formula  space group  system  method  remark  result
hydroxyl-terminated hexagonal La2O3(0001) with a surface OH density of 10.0 nm⁻²  -  reaction O-TaCl4* + H2O → O-TaCl3(OH)* + HCl (co-reactant's ligand exchange; following O-H* + TaCl5 → O-TaCl4* + HCl; the grafted Ta is bonded to two O of the surface; one surface proton has also moved), 1.20 nm² surface cell  r2SCAN+rVV10  -  ZPE contribution to the overall reaction energy, with reactants and products both at infinite separation -0.07 eV
cubic BN (F-43m) doped with Sn on 3.12% of the B sites (2.7×10²¹ cm⁻³)  -  without spin-orbit coupling, periodic arrangement of neutral dopant atoms, undoped bulk r2SCAN cell dimensions  HSE06 on r2SCAN geometries  not checked against measurements  EF − EC (rigid-band approximation, undoped host at the same electron concentration) 0.762 eV; DOS at the Fermi level in the rigid-band approximation (undoped host, same electron density) 5.7e+21 per eV per cm³
aqueous conversion of [Pd(C3H3O4)(H2O)3]⁺ (square planar, singlet, ligand bound by 1 carboxyl O, protonated at carboxyl O) to [Pd(C3H3O4)(H2O)2]⁺ (square planar, singlet, ligand bound by 2 carboxyl O, protonated at carboxyl O)  -  balanced by liquid water; ligand, in any protonation state: malonate  ωB97M-V/SMD//B3LYP-D4 with no outer waters  not checked against measurements  standard free energy change ΔG° at 25 °C 6.2 kJ mol⁻¹
alpha-quartz silica  -  C on the O site adjacent to Ge on the Si site, lowest formation energy configuration for each q  HSE06 hybrid DFT  not checked against measurements  relaxation volume for q = -1, EF at the VBM 12.0 Å3; relaxation volume in charge state -1 with the Fermi level at the conduction band minimum -4.8 Å3
iridium oxide  P4_2/mnm, tetragonal  Be on the O site, Δμi ≤ 0 and vacancy E_f ≥ 0 as the only bounds on the rich limits, no limits from other compounds  optB86b-vdW on r2SCAN geometries  not checked against measurements  defect formation energy of dissolved Be, Ir-rich chemical potentials, bulk Be reference 0.53 eV; defect formation energy of dissolved Be, O-rich chemical potentials, bulk Be reference 1.95 eV
(111) SrF2 surface  -  reaction Sr* + F* + iPrOH(g) → Sr(OiPr)* + HF(g) at a top Sr atom (originally bonded to 7 F), 1.29 nm² surface cell  ωB97M-V//r2SCAN+rVV10  not checked against measurements  ligand uptake energy (negative = exothermic) 0.68 eV
gallium phosphide  F-43m, cubic  Si_P at the P core of the 30° Shockley partial dislocation, Burgers vector 1/6⟨112⟩, line along ⟨110⟩, glide plane (111), core structure: glide set, with its core atoms paired along the line, one defect per 15.4 Å of line  HSE06 on r2SCAN geometries  the same calculation in r2SCAN missed its lab check in Si; includes the potential of a charged line, which depends on the cell  binding energy to the dislocation in charge state -1 (positive = attractive) 0.86 eV
bare p(2x2) Si(100) slab with buckled Si–Si dimers  -  band of the symmetric Hf-C stretch of CH bonded to two C and Hf (one mode per cell) at the reacting site after the step HfCp(NMe2)3 → Hf(C5H5)(NMe2)2* + NMe2*, cell area 1.2 nm²  r2SCAN+rVV10  the product may have lower forms  harmonic frequency ω 314 cm-1; harmonic wavenumber after deuteration (H → D) 294 cm-1